DFT results

When the Ti interstitial in GaN (M_tot = 0 μ_B at q = +4, M_tot = 1 μ_B at q = +3) is calculated with HSE06 (remark: an unsure charge correction; such barriers missed their lab check, and real ones can be far lower), the Marcus barrier for electron capture in charge state +4 is 1.14 eV, the classical barrier to hole trapping by the defect in charge state +3, from configuration-coordinate curves is 0.00 eV and the non-radiative hole-capture barrier by Marcus theory, starting from charge state +3 is 0.00 eV.
We ran rev-vdW-DF2 on CH2C(OH)CHCO adsorbed on Ni(111) and found that its minimum bond length from adsorbed-species carbon to surface nickel is 1.89 Å, its minimum bond length from adsorbed-species oxygen to surface nickel is 1.96 Å, its longest intra-adsorbate C-C bond length is 1.46 Å and its longest C-O bond length in the adsorbate is 1.37 Å.
When the reaction B-C + H2O → B-OH + H-C of one molecule with one B-C bond in a-SiBCN containing 8 at.% H (Si28B24N54C8H10 cell) (for one 1.59 Å bond between the attacked B (bound to 2 N, 1 C) and the leaving C (bound to 3 B, 1 Si, at 99°, 116° and 126° to the bond), selected for a low-energy transition state) is calculated with r²SCAN+rVV10 (remark: barely checked against measurements; the glass is a bond-switching model; this glass's gap and easiest reactions may be those of defects; probably about 0.2 eV too low, to judge by coupled cluster on molecules), the transition-state energy relative to the gas-phase molecule and pristine glass is -0.11 eV and the barrier height from the molecule's lowest-energy configuration adjacent to the bond is 0.99 eV.
When an In atom (bonded to 5 O at 2.09 to 2.22 Å) in amorphous InGaZnO4 quenched at 3 K/ps (melt-quench model no. 7, without defects) is calculated with LAK on r²SCAN geometries (remark: such values missed their lab check, which had only other elements; a learned potential made the glass), the ¹¹⁵In NQCC (C_Q) is 130 MHz.
We ran PBEsol ΔSCF on r²SCAN+rVV10 geometries on an O atom (bonded to 3 Ir of the surface) of reacted N2O (split into N2 (on Ir) and O (on Ir)) on bare Ir(111) (coverage 0.98 per nm²) (remark: other products may be lower) and found that its Fermi-referenced O 1s XPS binding energy calibrated to a single measured peak is 530.49 eV.
We ran one-shot HSE06 on r²SCAN+rVV10 orbitals and geometries on a freestanding (010)-oriented HfO2 thin film 6 cation layers thick, cut from the ferroelectric orthorhombic Pca2_1 phase (polar along c, peroxide formed by adding 2 O to each face of the 26 Å² cell) (remark: not checked against measurements; the k-mesh can miss a band edge) and found that its bulk-based electron affinity of the surface with the higher vacuum level is 4.03 eV and its bulk-referenced electron affinity (lower-vacuum-level side) is 2.74 eV.
When the reaction tBuCOOH → C5H10O2(CH3)* (in which the surface's Si-C bond parts, with what it took from the surface in brackets; tBuCOOH = pivalic acid) on model SiOCH: methylated a-SiO2, 2.8 Si-CH3 nm⁻², 1.4 OH nm⁻² (1.45 nm² supercell) is calculated with ωB97M-V//r²SCAN+rVV10 (remark: not checked against measurements; one patch of a glass that a learned potential made; the slab may have a lower form), the ΔE_rxn (separated reactants → adsorbed products) is -0.96 eV.
When the reaction of adsorbed H2 with adsorbed Cl to give adsorbed HCl and adsorbed H on Ru(0001) pre-covered with 6.9 Cl atoms per nm² (surface cell area 1.02 nm²) is calculated with r²SCAN+rVV10//rev-vdW-DF2 (remark: the same calculation in rev-vdW-DF2 missed its lab check on clean surfaces' barriers; an adsorbed state may be short-lived), the Ea of the reverse step, with the products adsorbed apart as the reference is 0.87 eV.
When gaseous TeMe is calculated with PBE0-D3(BJ) (remark: spin-orbit coupling is treated only roughly), the electric dipole moment is 1.29 D, the orbital energy of the HOMO is -5.91 eV, the calculated ΔE_HOMO-LUMO is 2.19 eV, the ZPE is 91.1 kJ mol⁻¹, the S°_298 is 263 J/(mol K) and the harmonic vibrational frequency of the most intense IR band is 441 1/cm.
We ran r²SCAN+rVV10 on wurtzite-structure AlN with 8.33% of its cation sites occupied by B (zero stress, one Al44B4N48 special quasirandom structure (SQS)) and found that its crystal density is 3.306 g cm⁻³, its effective polar phonon frequency perpendicular to c is 674 1/cm and its effective polar phonon frequency parallel to c is 619 1/cm.
When interstitial O in Ta (space group Im-3m) is calculated with RPBE (remark: not checked against measurements), the defect formation energy relative to the lowest-energy O site is 0.00 eV.
When O-vacancy defect in a-In-Ga-Zn-O of metal composition In:Ga:Zn = 2:1:2 (atomic) (S4 (161-atom structural model)) is calculated with DD-PBE0 (remark: a learned potential made the glass; not checked against measurements; corrected for the glass's own relaxation), the long-range migration barrier from the lowest-energy site, charge state +2 is 1.46 eV.
We ran HSE06 on r²SCAN geometries on an extra copper atom in organosilicate glass (SiCOH) with one methyl group per three Si (most stable site in each amorphous cell, cell-averaged) (remark: not checked against measurements; the glass is a bond-switching model) and found that its (2+/+) charge transition level above the VBM is 0.64 eV and its (+/-) charge transition level above the VBM is 5.01 eV.
We ran HSE06-D3(BJ)//r²SCAN+rVV10 on HfCl4 adsorbed on a full inhibitor layer of bis(dimethylamino)dimethylsilane (bound by SiMe2(NMe2)2 + 2 H* → SiC4H13N* + C2H7N; 2.0 per nm²) on model native oxide of W: a-WO3, 4.1 OH nm⁻² (1.46 nm² supercell) (remark: not checked against measurements; one patch of a glass that a learned potential made; other bonds change too) and found that its adsorption energy for molecular (undissociated) adsorption, negative if favourable is -1.39 eV.
We ran harmonic transition-state theory on optB88-vdW//rev-vdW-DF2 on *CH3C(CH2)N + *O → *CH3C(CH)N + *OH on W(110) (remark: the same calculation in rev-vdW-DF2 missed its lab check on barriers) and found that its 200 °C forward rate constant per site at unit coverages, log10(k/s⁻¹) is 0.3, its 300 °C forward rate constant per site at unit coverages, log10(k/s⁻¹) is 2.5, its 400 °C forward rate constant per site at unit coverages, log10(k/s⁻¹) is 4.1 and its log10 of the reverse reaction rate per site in s⁻¹ at unit coverages and 300 °C is 8.7.
When In on Sn's site in α-SnO (space group P4/nmm) is calculated with DD-RSH-CAM (remark: this method missed its lab check), the maximum stable charge state is 0.00 e and the lower limit of the stable charge states is -1 e.
We ran r²SCAN + Landauer transport on O_i at the Σ17 (1 -5 5)/(-7 -1 1) asymmetric GB of bcc Mo, 61.9° misorientation (MLFF-screened site, rank 7 out of 60 counting from the most stable, areal solute concentration 0.71 atoms/nm²) (remark: this method missed its lab check on pure metals' clean boundaries; the solute changed the boundary's structure) and found that its solute-induced increase in specific grain boundary resistance is 0.080 fΩ m², its area-normalized resistance is 1.03 fΩ m², its mean electron reflection probability for incidence from the (1 -5 5) grain is 54.1 %, its mean electron reflection probability for incidence from the (-7 -1 1) grain is 56.6 % and its ballistic Landauer conductance per unit area is 0.5365 ×10¹⁵ S/m².
We ran ωB97M-V//r²SCAN+rVV10 on the reaction Ta(NtBu)(NMe2)3 → TaC10H27N4* (in which the surface's N-Si bond parts; Ta(NtBu)(NMe2)3 = (tert-butylimido)tris(dimethylamido)tantalum) on a-Si3N4 with 4.3 NH2/nm² and 4.3 NH/nm² (1.16 nm² supercell) (remark: not checked against measurements; its edge-sharing tetrahedra may be unusually reactive; one patch of a glass that a learned potential made; other bonds change too; the slab has a lower form) and found that its ΔE_rxn (separated reactants → adsorbed products) is -1.66 eV.
We ran CCSD(T)//ωB97X-D3(BJ) on gas-phase La(OH)⁺ production via e⁻ + La(OH)2 → La(OH)⁺ + OH + 2e⁻ (remark: not checked against measurements) and found that its thermodynamic threshold (T = 0 K) is 10.62 eV.
We ran r²SCAN ΔSCF on r²SCAN+rVV10 geometries on an N atom (in C9H24HfN3; bonded to 2 C and Hf, and to Zn of the surface; one of 2 alike) of the adsorbed product of the step Hf(NEtMe)4 → Hf(NEtMe)3* + NEtMe* on bare (10-10) facet of hexagonal wurtzite ZnO (adsorbate coverage of 0.75 per nm²) (remark: not checked against measurements; the product may have lower forms) and found that its N 1s CLS (reference: N bound to 2 C and 1 Hf in gas-phase TEMAHf) is 0.70 eV, its ΔBE_initial-state(N 1s) vs. N bonded to 2 C and Hf in Hf(NEtMe)4(g) is 1.78 eV and its ΔBE_final-state(N 1s) relative to N bonded to 2 C and Hf in TEMAHf(g) is -1.08 eV.
When Al–Sb bond oxidation in Al(OH)2(H2O)-SbH2 (AlSb cluster model) by aqueous H2O2 (microsolvated by 3 additional H2O, etchant at 1 M, multistep oxidative route, not the lowest identified) is calculated with PBE0-D3(BJ)/SMD//B3LYP-D4 (remark: this method missed its lab check; the metal has fewer neighbors than in many solids, so may react far more easily than its film; the metal may hold too few waters; ωB97M-V's barriers on metals are below measured ones), the maximum Gibbs energy rise from the reactants or any minimum to a later transition state at 25 °C is 54.0 kJ mol⁻¹.
We ran PBEsol on Pt/θ-TaN(0001) (single adatom, clean Ta-terminated surface) (unreacted with the surface) (remark: the same calculation in r2SCAN+rVV10 missed its lab check; the program warned about an electronic state) and found that its adsorption energy relative to the isolated gas-phase atom (positive = exothermic) is 7.73 eV.
When Sn on C's site in 3C-SiC (space group F-43m) (neutral, 1e20 defects/cm³) is calculated with PBEsol (partly with r²SCAN force constants) + T-matrix and Boltzmann transport (remark: the same calculation in r2SCAN missed its lab check; may not be converged in the phonon mesh), the κ_lat at room temperature with boundary scattering (L = 20 nm) is 27.8 W/mK, the κ_lat at room temperature with boundary scattering (L = 100 nm) is 57.9 W/mK and the κ_lat at room temperature with boundary scattering (L = 1000 nm) is 89.5 W/mK.
When vacancy-compensated Mg-doped Pca2₁ ZrO2, Mg on 3.12% of cation sites and vacancies on 1.56% of O sites ((001) thin film under -3% biaxial strain, one quasirandom Zr31MgO63 supercell) is calculated with r²SCAN+rVV10 (remark: not checked against measurements), the a lattice parameter is 5.103 Å, the lattice constant b is 4.907 Å and the c is 5.199 Å.